First-principles data

- tetragonal La$_2$OsO$_5$ (I4/m, #87): r2SCAN calculated E$_g$^dir 1.03 eV, calculated SOC-corrected band gap 0.89 eV
- monoclinic Li$_2$EuGeSe$_2$S$_2$ (C2, #5): r2SCAN Se-site V$_{zz}$ 32.1 ×10²¹ V/m², η$_Q$(Se) 0.15, S-site V$_{zz}$ 14.0 ×10²¹ V/m², η$_Q$(S) 0.17, magnitude of C$_Q$(S) 23.4 MHz, highest pure quadrupole resonance frequency of sulfur 11.8 MHz
- orthorhombic Ni$_3$IrGe$_2$ (Pmc2$_1$, #26): r2SCAN worst-axis ρ$_{0λ}$ 55.1 ×10⁻¹⁶ Ω m²
- ZrCuSiAs (P4/nmm): r2SCAN As 4s electron count per atom (filled states) 1.6, mean energy of the filled arsenic 4s states measured from the Fermi level -12.21 eV, As 4p electron count per atom (filled states) 3.9, mean energy of the filled arsenic 4p states measured from the Fermi level -4.24 eV
- orthorhombic LaY$_4$P$_5$ (Immm, #71): r2SCAN ΔE$_f$ -1.84 eV/atom
- monoclinic Y$_2$SbH$_3$ (C2/m, #12): HSE06 calculated E$_g$ 0.56 eV
- monoclinic AgCuTiSe$_3$ (P2$_1$/m, #11): r²SCAN + spin-orbit coupling valence-band spin splitting Δ$_v$ 0.00 meV, valence-band spin-splitting coefficient α 0.00 eV Å, spin splitting of the conduction band 0.00 meV, spin-splitting coefficient α$_{CB}$ 0.00 eV Å
- trigonal Rb$_3$MoCl$_6$ (P$\bar{3}$1c, #163): r²SCAN+U+rVV10 ΔE$_f$ -1.88 eV/atom
- Rb3Nd2YO6 (C2/m): r2SCAN (remark: 4f levels left out) energy above the hull (EAH) 5 meV/atom, crystal density 5.53 g/cm3
- cubic TiFeCuGa (F$\bar{4}$3m, #216): r2SCAN DOS(E$_F$) 0.57 per eV per atom
- tetragonal TiNb$_2$ (I4/mmm, #139): r2SCAN ε$_2$^inter(0.5 eV) 118, ε$_2$^inter(0.75 eV) 49, ε$_2$^inter(1 eV) 54, ε$_2$^inter(1.25 eV) 32, ε$_2$^inter(1.5 eV) 21, ε$_2$^inter(2 eV) 16
- ScCsGeS4 (#11): HSE06 calculated E$_g$^dir 2.73 eV, calculated SOC-corrected band gap 2.72 eV